First-principles data

α-cristobalite SiO2(101) with 4.9 single silanols per nm², band of the antisymmetric C-H stretch of CH3 bonded to N (mixed with the symmetric C-H stretch of CH3 bonded to C; 2 modes per cell) at the reacting site before the step O-Hf(NEtMe)(OH)2* + H2O → O-Hf(OH)3* + HNEtMe (earlier: Hf(NEtMe)4 binds at O-H and loses NEtMe as HNEtMe, then H2O replaces the grafted group's NEtMe with OH, releasing HNEtMe (twice)), 1.6 nm² cell by GGA-PBEsol (remark: not checked against measurements; rough, from few k-points) => in-plane IR intensity per cell (x + y) 23 km/mol
wurtzite aluminium nitride, W-on-Al substitution (WAl), charge 0, spin 3/2, about Cs symmetry, nucleus: Al with 4 N at 1.86 to 1.90 Å, 3.31 Å from the atom with the most spin, mean of 2 alike by PBEsol on HSE06 geometries (remark: the ground state is unsure; the isotropic part lacks core polarization) => ²⁷Al isotropic hyperfine coupling constant 8.48 MHz, axial part b of the aluminum-27 hyperfine interaction (A∥ = A_iso + 2b) 0.49 MHz
c-diindium trioxide, defect pair of a Ge-on-In substitution and a N-on-O substitution (GeIn–NO), ground-state configuration in each charge state by r²SCAN (remark: the supercell may bias an open shell's anisotropy; not checked against measurements) => (dE_f/dε_∥)_min over orientations, (001) biaxial strain, tension positive, q = +3, EF = E_VBM -115 meV/%, maximum dE_f/dε over defect orientations for biaxial tensile strain in the (001) plane, q = +3, EF at the VBM 62 meV/%, minimum ∂E_form/∂ε over orientations, uniaxial tension along [110] with lateral relaxation, charge state +3, Fermi level at Ev -85 meV/%, maximum strain derivative of the defect formation energy over orientations, uniaxial tension along [110], charge state +3, Fermi level at the VBM 49 meV/%
the gas-phase protolysis Pt(CH3)2Cp(OH) + H2O → Pt(CH3)Cp(OH)2 + CH4 by PW6B95-D3(BJ)//ωB97X-D3(BJ) (remark: the same calculation in ωB97M-V missed its lab check on transition metals' reaction enthalpies) => heat of reaction ΔH at 298 K 26.4 kJ mol⁻¹
mixed H/F-terminated Ge(100)-(2×1), made from the one-H-per-dimer-atom surface by replacing 1.6 H per nm² with F, 1.28 nm² supercell by HSE06//r²SCAN+rVV10 (remark: r2SCAN+rVV10 missed its lab check on level shifts) => valence band maximum of the slab's upper half relative to vacuum -5.70 eV, local LUMO energy in the slab's upper half (vacuum level as zero) -3.93 eV
rutile TiO₂ supercell (16 formula units) with 1 Zn and 2 Sb substituting for Ti atoms, minimum-energy configuration among those examined, no residual stress, sp. gr. P1, rutile parent-cell axes (a ≤ b) by GGA-PBEsol (remark: not checked against measurements; the rutile cell can't hold a distortion that may lower it; functionals disagree on whether it's polar; undoped rutile TiO2 comes out much too soft; includes local shifts around the defects) => avg. Ti polar shift ∥ a 0.006 Å, average b-axis polar displacement of titanium atoms 0.057 Å, polar displacement parallel to c averaged over titanium sites 0.003 Å
Si-terminated bare CoSi₂(111) surface (outermost trilayer Si-Co-Si), surface Si atom (bonded to 3 Co and 3 Si, and to Ta of the adsorbate; level with the adsorbate-free surface's top heavy atom) beside intact adsorbed TaF5, adsorbed at an areal density of 0.91/nm² by r²SCAN ΔSCF on r²SCAN+rVV10 geometries (remark: its lab check passed, but had no case like this; partly dissociated, with a bond stretched by over 18%) => Si 2p3/2 BE (vs. EF, one-point calibration to experiment) 98.65 eV, silicon 2p3/2 core-electron binding energy shift (ΔCEBE) from the same level in the substrate -0.74 eV, initial-state term of ΔEB(Si 2p3/2) relative to the substrate line -0.46 eV, final-state component of the Si 2p3/2 CLS (referenced to the substrate line) -0.28 eV
Cl interstitial in 5:1:3 (In:Ga:Zn) amorphous In-Ga-Zn oxide, averaged over sites by r²SCAN (remark: a learned potential made the glass; not checked against measurements; a lower hop is often missed; one hop doesn't show how mobile it is) => lowest barrier to a single site-to-site hop of Cl, q = -1 1.50 eV
reaction Co(iPr-dad)2* → Co(CH3CH(CH3)NCHCNCH(CH3)CH3)(iPr-dad)* + H* on Co/Si-terminated CoSi(100) precovered with 14.1 Si per nm², 1.56 nm² cell, iPr-dad: 1,4-diisopropyl-1,4-diazabutadiene by harmonic transition-state theory on r²SCAN+rVV10//rev-vdW-DF2 (remark: the same calculation in rev-vdW-DF2 missed its lab check on clean surfaces' barriers; the surface itself rearranges; the energy of spin polarization is rev-vdW-DF2's; the slab's lower magnetic state isn't used; may be too fast, as any rise to the separated fragments isn't counted) => 200 °C forward rate constant, log10(k/s⁻¹) 2.8, 300 °C forward rate constant, log10(k/s⁻¹) 4.7, 400 °C forward rate constant, log10(k/s⁻¹) 6.1
unsupported 6-cation-layer (001) slab cleaved from ferroelectric o-ZrO₂ (Pca21), polar axis c, 1×2 cell, with 2 × (OH⁻ added on the positive face and H⁺ added on the negative face), doped with 2 N for O and 1 O vacancy per 53 Å² cell, dopants in the outermost cation layer at the polarization's positive face by r²SCAN+rVV10 (remark: not checked against measurements; includes a lasting rearrangement of the host) => mean bond-vector displacement upon doping in cation plane 1, counted from the positive polarization face 0.76 Å, mean bond-vector displacement upon doping in cation plane 2, counted from the positive polarization face 0.56 Å, mean bond-vector displacement upon doping in cation plane 3, counted from the positive polarization face 0.25 Å, mean bond-vector displacement upon doping in cation plane 4, counted from the positive polarization face 0.14 Å, mean bond-vector displacement upon doping in cation plane 5, counted from the positive polarization face 0.08 Å, mean bond-vector displacement upon doping in cation plane 6, counted from the positive polarization face 0.03 Å
BHOC(CH₃)(CHC(CH₃)(O))* → BH* + acac* on Ir(100), acac: acetylacetonate by r²SCAN+rVV10//rev-vdW-DF2 (remark: the same calculation in rev-vdW-DF2 missed its lab check) => activation barrier relative to the adsorbed reactant 0.70 eV
clean GaSb (110), reaction Sn (adatom) + Ga (top layer) → Sn (top layer) + Ga (adatom) (incorporation of an adatom), 1.58 nm² supercell by HSE06-D3(BJ)//r²SCAN+rVV10 (remark: not checked against measurements) => ΔE of incorporation (negative = energetically favorable) -0.13 eV
interstitial O near the interface in model 2 of a-SiO₂ on a-InGaZnO₄, 4.0 Å from interface 2 in the amorphous InGaZnO₄ layer, with 2 In and 1 Zn nearest neighbors at charge +1 versus 2 In and 1 Zn at charge -2 by HISS (remark: one site in one model; a metastable level in HSE06; the defect moves or rebonds away from this site; not converged with the cell's size; its depth differs with its charge; the same calculation in HSE06 missed its lab check) => (-1/-2) charge transition level above the a-InGaZnO₄ VBM 2.04 eV
amorphous multicomponent oxide with In, Ga and Zn cations in a mole ratio of 2:3:1, O atom (bonded to 2 In and 1 Ga; 2.52 Å from the defect) at an O vacancy (charge +2; the missing O was bonded to 2 In and 2 Ga; nearest metals Ga at 2.1 Å, In at 2.3 Å, Ga at 2.4 Å, In at 2.7 Å and Ga at 3.3 Å) by HSE06 on r²SCAN geometries (remark: such values missed their lab check; a learned potential made the glass) => ¹⁷O C_Q 5.20 MHz
hafnium zirconate (HfZrO₄) (Pc, monoclinic), defect pair of a Ga-on-Hf substitution and a Ga-on-Hf substitution (GaHf–GaHf), polar orthorhombic phase, Hf and Zr in alternate (001) planes, charge -1, spin 1/2, about C1 symmetry, nucleus: O with 2 Hf at 2.04 to 2.14 Å and 1 Zr at 2.15 Å, 4.92 Å from the atom with the most spin by HSE (remark: this charge is never the stable one) => isotropic ¹⁷O hyperfine constant A_iso -3.25 MHz, axial component of the ¹⁷O hyperfine tensor, (A∥ − A_iso)/2 -2.83 MHz, e²qQ/h for ¹⁷O 1.44 MHz, electric field gradient asymmetry parameter 0.49, N↑ − N↓ in the atom's Voronoi cell 0.016 electrons, p contribution to the site's PAW-sphere spin magnetisation 0.014 electrons
amorphous Ga-Zn-O with Ga:Zn = 1:1, O atom (bonded to 1 Ga and 2 Zn; 3.21 Å from the defect) at interstitial H (charge -1; as H on metal; nearest metals Ga at 1.6 Å, Zn at 1.7 Å, Zn at 2.7 Å, Ga at 2.7 Å and Ga at 3.2 Å) by LAK on r²SCAN geometries (remark: such values missed their lab check; a learned potential made the glass; usually not the lowest form at this charge; includes a lasting rearrangement of the glass) => ¹⁷O C_Q 5.13 MHz
LaCl₃⁻ formation by DEA to LaCl₃(py) with loss of pyridine in the gas phase, py: pyridine by PBE0-D3(BJ)//ωB97X-D3(BJ) (remark: not checked against measurements) => 0 K thermochemical threshold energy -0.08 eV
interstitial O near the interface of Al2O3 on As-terminated In0.5Ga0.5As(001), 0.2 Å into the In0.5Ga0.5As from interface 1, the upper As-terminated (001) face of In0.5Ga0.5As against Al2O3, bonded to 1 Al + 1 As at charge +2, bonded to 1 Al + 1 As at charge 0, Fermi level at the VBM of In0.5Ga0.5As, against O2 molecules by r²SCAN (remark: one site in one model; not checked against measurements) => formation energy, charge state +2 -2.15 eV
4H-carborundum, Ru-on-Si substitution (RuSi), h configuration on the Si sublattice, M(q = +1) = 1 μ_B, M(q = 0) = 0 μ_B by HSE => E(+/0) - E_VBM 0.71 eV, E_CBM - E(+/0) 2.43 eV
the reaction SiHCH3* → CH3* + SiH* on Si/Ti-terminated Ti5Si3(0001) by harmonic transition-state theory on RPBE//rev-vdW-DF2 (remark: the program warned about an electronic state; the barrier may be too low, as DFT didn't follow the whole path) => 200 °C forward rate constant, log10(k/s⁻¹) 2.9, 300 °C forward rate constant, log10(k/s⁻¹) 4.8, 400 °C forward rate constant, log10(k/s⁻¹) 6.2, log10 of the reverse rate coefficient in s⁻¹ per surface site at 300 °C, for unit coverages of the reacting species 2.4
zirconium trialuminide (Al₃Zr) (I4/mmm, tetragonal), free-standing 0.83 nm thick (101) film, D0_23, 17 layers, both faces aluminum-terminated, cutting plane 0.49 Å above the next aluminum layer, 300 K, conduction along [010] by PBEsol on rescaled r²SCAN geometries (remark: not checked against measurements) => width-normalized ballistic conductance 4.19 G₀/nm, Sharvin conductance per unit cross section GSh/A 0.393 ×10¹⁵ S/m², conductance per unit cross section relative to bulk in the ballistic limit 0.891, conductivity ratio σ/σ_bulk assuming equal, constant relaxation times 0.413
cubic diamond (carbon), Sr on a lattice site (SrC), 1 × 10^20 defects per cm^3, each with charge +1 and 3 unpaired electrons, no phonon scattering by free carriers by r²SCAN + T-matrix and Boltzmann transport (remark: this method missed its lab check on dopants that give free carriers; leaves out scattering by the defect's spin or reorientation) => lattice thermal conductivity suppression (1 − κL/κL,0) at 300 K 84 %, 300 K thermal resistivity rise due to defects 2.2 m K/kW
C₂H₅(ads) → CH₃(ads) + CH₂(ads) on HfSi(210) (Si termination, cell axes b < c < a) by RPBE//rev-vdW-DF2 (remark: not checked against measurements) => energy change of the surface reaction, each species adsorbed on its own 0.28 eV
Sn(OH)₃–OIn(OH)₂(H₂O) cluster model of an oxide of In, Ga, Zn or Sn (cf. IGZO, ITO) with its Sn–O bond cleaved by HF₂⁻ in aqueous solution, 3 additional explicit waters, etchant concentration 1 mol/L, via initial coordination of the entering group to the metal by PBE0-D3(BJ)/SMD//B3LYP-D4 (remark: this method missed its lab check; the metal has fewer neighbors than in many solids, so may react far more easily than its film; the metal may hold too few waters; ωB97M-V's barriers on metals are below measured ones; forms with a further bridge, which can be much lower, were left out) => ΔG‡ at 25 °C (maximum rise in G from the reactants or any prior minimum) 58.7 kJ mol⁻¹, log10 of the per-bond transition state theory rate in s⁻¹ at 25 °C in 1 M etchant 2.5
bare Cu(100), Cl atom (bonded to Zr, and to Cu of the surface; one of 4 alike) of intact adsorbed ZrCl4, coverage 0.99 per nm² by RPBE ΔSCF on r²SCAN+rVV10 geometries (remark: not checked against measurements) => ΔBE(Cl 2p3/2) vs. Cl bonded to Zr in ZrCl₄(g) (adsorbate-free surface work function Φ added) -2.88 eV
CH3CHOH adsorbed on Ru(0001) precovered with 3.1 Me-amd per nm², 1.59 nm² cell, Me-amd: N,N'-dimethylacetamidinate by optB88-vdW//rev-vdW-DF2 (remark: the same calculation in rev-vdW-DF2 missed its lab check on clean surfaces) => reaction energy to form it from the gases CH₄, H₂O and H₂ 2.07 eV
reaction ScCp2Cl* + Si* → ScCp2* + SiCl* on Sc/Si-terminated ScSi(010) (axes c < a < b) by harmonic transition-state theory on optB88-vdW//rev-vdW-DF2 (remark: the same calculation in rev-vdW-DF2 missed its lab check on barriers; no saddle, and the path may rise further) => log10 of the site-normalized forward rate constant in s⁻¹ at unit coverages, 200 °C -14.2, log10 of the site-normalized forward rate constant in s⁻¹ at unit coverages, 300 °C -9.5, log10 of the site-normalized forward rate constant in s⁻¹ at unit coverages, 400 °C -6.1
gas-phase dissociative ionization e⁻ + SiEt(NMe2)2 → Si(NMe2)2⁺ + C2H5 + 2 e⁻ by CCSD(T)//ωB97X-D3(BJ) (remark: not checked against measurements) => 0 K thermochemical threshold energy 9.09 eV
Ru₂Al₃ (I4/mmm, tetragonal), C trapped at a vacancy of Ru, C coordinated by 4 Ru and 1 Al, one Al displaced from its site onto the Ru sublattice, vacancy formation energy included, C from CH₄ with H₂ as by-product, removed Ru referenced to elemental Ru by PBEsol on rescaled r²SCAN geometries (remark: not checked against measurements) => energy of solution ΔE_sol (ZPE not included) 4.84 eV, heat of solution with the ZPE correction calculated in r2SCAN 4.28 eV
Si₂Cl₆* → 2 SiCl₃* on Si-terminated Mo₃Si(110) with 3.0 N(CH₃)₂/nm² preadsorbed, supercell area of 1.35 nm² by RPBE//rev-vdW-DF2 (remark: the layer rearranges into a higher form than its reference, and a lower one may exist; no saddle was found on the path) => E_max(proposed path) − E(gas-phase reactant) 3.51 eV
C_O-H complex near the a-HfO₂/a-InGaZnO₄ interface, 3.1 Å from interface 1 on the amorphous InGaZnO₄ side by r²SCAN (remark: one site in one model; includes a wider rearrangement of the stack; its depth differs with its charge; not checked against measurements) => energy gain on capture of a free H atom (positive if bound) without change of the charge state +2 1.52 eV, energy gain on capture of a free H atom (positive if bound) without change of the charge state +1 3.76 eV, energy gain on capture of a free H atom (positive if bound) without change of the charge state 0 3.00 eV
AlH(CH₃)₂* → AlH(CH₃)* + CH₃* step on an Al-terminated θ-CuAl₂(001) slab carrying 2.2 co-adsorbed hfac per nm², 1.83 nm² cell, hfac: hexafluoroacetylacetonate by rev-vdW-DF2 (remark: this method missed its lab check on clean surfaces' barriers; counts from the reactant's rearranged layer; the search may have missed a lower arrangement of the layer) => transition-state energy referenced to the vapor-phase reactant -1.17 eV